Calculated properties

We ran GGA-PBEsol on rock-salt SnAs (Fm-3m, No. 225) (at 4 GPa) and found that its DOS near E_F (about ±0.2 eV) is 0.298 states/eV per atom, its mean Fermi speed is 15.60 10⁵ m/s, its Hill shear modulus is 38.65 GPa, its Hill-averaged Young's modulus is 101.8 GPa, its C11 is 202.2 GPa and its C12 is 37.63 GPa.

We ran LDA on Al8Si (I4/mmm, No. 139) and found that its DOS near E_F (about ±0.2 eV) is 0.406 states/eV per atom.

When SrMgAg2In2 (P-3m1) (+4.5% shear strain between [1-100] and [0001]) is calculated with HSE, the DOS near E_F (about ±0.2 eV) is 0.372 states/eV per atom, the energy relative to the unstrained structure is 2.583 meV per atom and the shear component of the stress tensor is 0.722 GPa.

When FeNi2Se4 (C2/m, No. 12) is calculated with r²SCAN (remark: doubtful), the DOS near E_F (about ±0.2 eV) is 0.444 states/eV per atom, the spin polarisation of the electronic states near the Fermi level is -55.25 % and the largest atomic spin magnetic moment is 3.345 μB.